DFT results

Within r2SCAN+rVV10, chalcopyrite ZnSnAs₂ is found to have a total magnetic moment per atom of 0.00 μB/atom.

Within r²SCAN, a (001) slab of ThCr2Si2-type PrCo₂P₂ (remark: on (001), nearest to P and Pr) is found to have an EFS(CH₄ dissociation, adjacent fragments, r²SCAN) of 0.32 eV.

Within r2SCAN+rVV10, a (100) slab of monoclinic La₄Sn₃Sb₈ [C2/m, no. 12] (another cut) is found to have a γ_surf of 0.77 J/m^2.

Within HSE, trigonal LiBe₄AlN₄ [P-3m1, no. 164] is found to have a calculated minimum direct energy gap of 5.37 eV.

Within GGA-PBE, BaZn [Pm-3m] is found to have a total magnetic moment per atom of 0.00 μB/atom.

Within DD-r2SCANH with spin-orbit coupling, orthorhombic LuAlO₃ is found to have a calculated band-gap energy of 9.22 eV.

Within GGA-PBE, a (100) slab of tetragonal BaPdSi₃ [I4mm, no. 107] is found to have a γ_surf of 0.73 J/m^2.

Within r2SCAN+rVV10, rhombohedral LiTlO₂ [R-3m, no. 166] is found to have a total magnetic moment per atom of 0.00 μB/atom.